With DFT (PBEsol), we obtain for Ti6GaSb in Pm-3 an e-ph-limited resistivity at 300 K, minimised over current direction of 100.30 μΩ-cm, a resistivity anisotropy ρ$_{max}$/ρ$_{min}$ of 1.00, a phonon contribution to the electrical resistivity at 77 K (Ziman formula) of 14.88 μΩ-cm, a phonon-limited TCR at 300 K of 0.365 % per K, a Drude relaxation time at 300 K of 4.3 fs and a ħω_p (PBEsol) of 3.37 eV.
Calculations on Cd$_{2}$ZnTe$_{2}$Se in Cmc2$_{1}$, no. 36 with DFT (r2SCAN) yield a ΔH$_{f}$ of -0.63 eV per atom.
Calculations on SiClF$_{3}$ (chlorotrifluorosilane) in P2$_{1}$, no. 4 with r²SCAN+rVV10 yield a volume per atom of 17.2 Å³ per atom.
With r²SCAN+rVV10, we obtain for Ba$_{2}$InSbS$_{5}$ in Pnma, no. 62 a ΔH$_{f}$ of -1.44 eV per atom.
With DFT (r2SCAN), we obtain for CaRu$_{2}$Ga$_{3}$ in Cmcm, no. 63 a calculated VBM–CBM gap of 0.00 eV.
Calculations on Heusler Co2MnSb in Fm-3m with DFT (r2SCAN) yield a total magnetic moment per atom of 1.50 μB/atom.
Calculations on 1T-TiTe2 in P-3m1 with r²SCAN+D4 yield a total magnetic moment per atom of 0.00 μB/atom.
Calculations on V$_{6}$O$_{13}$ (hexavanadium tridecaoxide) in C2/m, no. 12 with PBEsol+DMFT at 600 K yield a magnetic-ion contribution to the states at the poorer edge of the DMFT gap (0 if there is no gap or a wide band sets it) of 0.00 %.
With r²SCAN+rVV10, we obtain for Ho$_{4}$InS$_{2}$ in Cmcm, no. 63 (remark: 4f moments left out) a total magnetic moment per atom of 0.00 μB/atom.
Experiment gives Ba2SnO4 (I4/mmm) a density of 6.4 g/cm³ (nanostructure, experimental, nanocrystalline powder, hydrostatic in toluene). Calculations on K2NiF4-type barium orthostannate with r²SCAN+rVV10 yield a ρ$_{calc}$ of 6.68 g/cm^3, a formation energy ΔE$_{cp}$ relative to the most competing phases of -29 meV per atom and an E$_{coh}$ per atom of 5.46 eV per atom.
With G₀W₀@r²SCAN, with r²SCAN's spin-orbit correction, we obtain for TeSe$_{2}$ in C2, no. 5 (light: 520, lifetime: 1, gap: G0W0, bands: semilocal) a calculated cell absorber E$_{g}$ of 1.09 eV.
With DFT (r2SCAN), we obtain for Hf$_{3}$GaC in Cmcm, no. 63 a K$_{0}$ of 157 GPa.
Calculations on Sc$_{2}$CoP in Amm2, no. 38 with DFT (r2SCAN) yield a ΔH$_{f}$ of -0.96 eV per atom.
With DFT (r2SCAN), we obtain for ZrCoP in Pnma, no. 62 a shear elastic modulus of 123 GPa and a Young modulus of 309 GPa.
Calculations on CuSn2As3 in Cc with DFT (r2SCAN) yield a ΔH$_{f}$ of -0.10 eV per atom.
Calculations on C2S7Cl6 in P-1 with r²SCAN+D4 yield a shear elastic modulus of 4 GPa and a Young modulus of 11 GPa.
Calculations on the (1 0 3) face of Pt$_{6}$Si$_{5}$ in P2$_{1}$/m, no. 11 with DFT (r2SCAN) yield a work function φ of 4.85 eV.
Calculations on Ba$_{3}$In$_{4}$Bi$_{4}$ in Immm, no. 71 with r²SCAN+rVV10 yield a ρ$_{calc}$ of 7.33 g/cm^3, a formation energy ΔE$_{cp}$ relative to the most competing phases of 31 meV per atom, an E$_{coh}$ per atom of 3.13 eV per atom and a Fermi-level density of states of 0.25 per eV per atom.
When AgGaTe2 (I-42d) is measured, the density is 6.05 g/cm³ (chalcopyrite, X-ray). With DFT (PBEsol), we obtain for chalcopyrite silver gallium telluride a ρ$_{calc}$ of 6.02 g/cm^3 and a formation energy ΔE$_{cp}$ relative to the most competing phases of -28 meV per atom.
With DFT (r2SCAN), we obtain for GaZr$_{3}$N$_{2}$ in P6$_{3}$/mmc, no. 194 a K$_{0}$ of 181 GPa.
Calculations on Mn$_{3}$Si$_{2}$Se$_{6}$ in P$\bar{3}$1c, no. 163 with hybrid DFT (HSE06) yield a calculated VBM–CBM gap of 2.18 eV.
With DFT (r2SCAN), we obtain for BiSc2O2 in I4/mmm a ΔH$_{f}$ of -2.78 eV per atom.
Calculations on MnTi$_{2}$S$_{6}$ in P$\bar{3}$m1, no. 164 with hybrid DFT (HSE06) yield a ΔH$_{f}$ of -1.16 eV per atom.
Calculations on the (2$\bar{1}$$\bar{1}$3) face of AgAsO$_{3}$ in R$\bar{3}$, no. 148 with DFT (r2SCAN) yield an E$_{surf}$ of 0.55 J/m^2.